Task: estimate the DFT (PBE) result for monoclinic Lu3InN4 (No. 15) (remark: doubtful: it includes the strain energy of another functional's geometry).
Answer: total energy minus that of the C2/m configuration in which 42% of pairs are unlike -1.129 meV per atom

Q: What does SCAN give for orthorhombic ordered Mg0.75Zn0.25O (No. 65) (remark: doubtful: it includes the strain energy of another functional's geometry)?
A: The total energy minus that of the C2/m configuration in which 42% of pairs are unlike is 0.678 meV per atom.

Q: What does PET-MAD-S 1.6 (machine-learned potential) give for monoclinic Hf3NbN4 (No. 10)?
A: The total energy minus that of the C2/m configuration in which 42% of pairs are unlike is 16.38 meV per atom.

Q: What does TPSS give for monoclinic Ta3WC4 (No. 15) (remark: doubtful: it includes the strain energy of another functional's geometry)?
A: The total energy minus that of the C2/m configuration in which 42% of pairs are unlike is -1.204 meV per atom.